[LDA] rutile TiO2, (001) film at +2% biaxial strain, space group I-4 (remark: not checked against measurements; its symmetry isn't settled): strain energy with respect to the stress-free structure = 28.7 meV per formula unit, mean biaxial stress (negative if compressive) = 6.9 GPa
[ωB97M-V//ωB97X-D3(BJ)] gas-phase cleavage of the parent ion NbCl5(NH3)⁺ into the fragment ion NbCl4(NH3)⁺ and atomic Cl (remark: not checked against measurements): dissociation energy (T = 0 K) = 0.61 eV
[unimolecular rate theory on ωB97M-V//PBE0-D3(BJ)] gaseous SiH2Cl2, 10 Pa in 100 Pa of N2 (remark: this method missed its lab check on main-group rates): log10 k_uni (k_uni in s⁻¹, summed over all one-step decomposition channels) at 100 °C = -27.6, log10 k_uni (k_uni in s⁻¹, summed over all one-step decomposition channels) at 200 °C = -18.9, log10 k_uni (k_uni in s⁻¹, summed over all one-step decomposition channels) at 300 °C = -13.3, log10 k_uni (k_uni in s⁻¹, summed over all one-step decomposition channels) at 400 °C = -9.4, temperature at which the overall one-step unimolecular dissociation rate reaches 0.01 s⁻¹ = 760 °C
[RPBE//rev-vdW-DF2] CuAl (C2/m, #12), (2 0 1) face, outer planes as cut: AlCu/Al/Al/Al2Cu at depths of 0.0/0.1/0.8/1.6 Å, axes: 12.1 × 4.1 × 6.9 Å (remark: not checked against measurements): work function Φ = 4.4 eV
[rev-vdW-DF2] the reaction CH2CH(CH)O* → CH2CH(C)O* + H* on Mo(111) (remark: not checked against measurements): reaction energy for separately adsorbed reactants and products = -0.73 eV
[r2SCAN with semicore states] amorphous In-Zn mixed oxide with a molar In-to-Zn ratio of 2:1, O atom (bonded to 3 In and 2 Zn at 2.11 to 2.32 Å), defect-free, quenched sample 1 (remark: such values missed their lab check; a learned potential made the glass; the sign means little, as η is near 1): ¹⁷O quadrupolar coupling constant C_Q = 1.96 MHz
[one-shot HSE06 on r2SCAN+rVV10 orbitals and geometries] substrate-free ZrO2 film with a thickness of 2 cation layers, cut parallel to the (001) plane of the polar Pca21 crystal, polar axis c, with 2 H2O taken up on each face per 27 Å² cell, faces named by its polarization as cut (remark: not checked against measurements): E_rel of the parent crystal (reference: bulk monoclinic P21/c) = 62.4 meV per cation
[PBEsol] otherwise H-covered Si(110), band of the symmetric Ge-H stretch of GeH3 bonded to Si (one mode per cell) at the reacting site after the step GeH4(g) → GeH3* + H* (at two bonded surface atoms (bare Si and bare Si)), 1.3 nm² cell (remark: the product may have lower forms): harmonic vibrational frequency = 2052 1/cm
[vdW-DF2] trifluoroacetylacetone (enol) adsorbed on bare Co(0001), coverage 1.19 per nm², intact (remark: the same calculation in r2SCAN+rVV10 missed its lab check): Ead (negative values indicate attraction to the surface) = -0.20 eV
[PBE0-D3(BJ)/SMD//B3LYP-D4] ethylenediamine-assisted hydrolysis of the Ge–Si bond in GeH2(SiH3)-SiH3 (SiGe cluster model) in aqueous solution, 3 further explicit waters, etchant at 1 mol/L, direct path with no adduct (remark: this method missed its lab check; rough, as its top isn't a saddle; ωB97M-V's barriers for Ge and SiGe are far above those from measured etch rates): activation free energy at 25 °C (largest rise from the reactants or any earlier minimum) = 141.5 kJ/mol, log₁₀(k_TST/s⁻¹) per bond (25 °C, [etchant] = 1 M) = -12.0
[PBEsol ΔSCF on r2SCAN+rVV10 geometries] clean α-Al2O3(0001), surface Al atom (bonded to 3 O, and to Cl of the adsorbate; 0.5 Å above the adsorbate-free surface's top heavy atom) beside reacted Si2Cl6 (split into Cl5Si2 (on Al and O) and Cl (on Al)), coverage 0.73 per nm² (remark: its lab check passed, but had no case like this; other products may be lower): aluminum 2p3/2 core-electron binding energy shift (ΔCEBE) from the same level in the substrate = 0.18 eV
[r2SCAN+rVV10//rev-vdW-DF2] reaction Si2* → 2 Si* on Si-terminated MnP-type RhSi(011) (axes b < a < c) (remark: not checked against measurements): reaction energy for separately adsorbed reactants and products = -0.50 eV